First-principles data

| Crystal | Symmetry | Case | Functional | Remark | Result |
|---|---|---|---|---|---|
| AgAsSeO6 | P312 | - | r2SCAN | - | rms displacement at 298 K (Ag, c) 0.096 Å; rms displacement at 298 K (Ag, perpendicular to c) 0.134 Å; rms displacement at 298 K (As, c) 0.095 Å; rms displacement at 298 K (As, perpendicular to c) 0.064 Å; rms displacement at 298 K (Se, c) 0.091 Å; rms displacement at 298 K (Se, perpendicular to c) 0.063 Å |
| Bi3FeO6 | Cmc21 | - | r2SCAN+U | - | sizes of spin moments (with spin-orbit coupling, Fe) 3.71 μB |
| tetragonal Mg2Ir5AlB2 | P4/mbm | - | r2SCAN with spin–orbit coupling | The undoped crystal's own electrons and holes change the coefficient by 10 μV/K or more up to 10²¹ per cm³ at 300 K, up to 10²¹ at 600 K and up to 10²¹ at 900 K, and the second set's often at heavier doping and lower temperature too. Those values hang on the overlap, and on giving electrons and holes the same relaxation time. r2SCAN can close a real gap | undoped conductivity over relaxation time (300 K) 330 ×10¹⁸ per Ω m s; undoped conductivity over relaxation time (600 K) 330 ×10¹⁸ per Ω m s; undoped conductivity over relaxation time (900 K) 330 ×10¹⁸ per Ω m s |
| monoclinic AgSnO(AsO4) | C2/c | - | r2SCAN | - | mean longitudinal polar phonon 50 meV |
| Sr3FeN3 | Cmcm | at 300 K | r2SCAN | - | lattice thermal conductivity (a) 3.2 W/(m K); lattice thermal conductivity (b) 3.9 W/(m K); lattice thermal conductivity (c) 4.8 W/(m K) |
| hexagonal CaAuAs | P63/mmc | - | r2SCAN with spin–orbit coupling | The undoped crystal's own electrons and holes change the coefficient by 10 μV/K or more up to 10²⁰ per cm³ at 300 K, up to 10²⁰ at 600 K and up to 10²⁰ at 900 K, and the second set's often at heavier doping and lower temperature too. Those values hang on the overlap, and on giving electrons and holes the same relaxation time. r2SCAN can close a real gap | undoped conductivity over relaxation time (a, 300 K) 36 ×10¹⁸ per Ω m s; undoped conductivity over relaxation time (a, 600 K) 40 ×10¹⁸ per Ω m s; undoped conductivity over relaxation time (a, 900 K) 45 ×10¹⁸ per Ω m s; undoped conductivity over relaxation time (c, 300 K) 3.6 ×10¹⁸ per Ω m s; undoped conductivity over relaxation time (c, 600 K) 3.8 ×10¹⁸ per Ω m s; undoped conductivity over relaxation time (c, 900 K) 4.2 ×10¹⁸ per Ω m s |
| monoclinic Sr2Ti3O8 | C2/m | electrons | HSE06 with spin–orbit coupling | - | Seebeck coefficient at 300 K (doping 1e+18 per cm³) -706 μV/K; Seebeck coefficient at 300 K (doping 1e+19 per cm³) -508 μV/K; Seebeck coefficient at 300 K (doping 1e+20 per cm³) -311 μV/K; Seebeck coefficient at 300 K (doping 1e+21 per cm³) -126 μV/K |
| Sr2GaNbO6 | I4/m | electrons | r2SCAN with spin–orbit coupling | - | highest power factor over relaxation time (300 K) 25 ×10¹⁰ W/(m K² s); highest power factor over relaxation time (600 K) 48 ×10¹⁰ W/(m K² s); highest power factor over relaxation time (900 K) 56 ×10¹⁰ W/(m K² s) |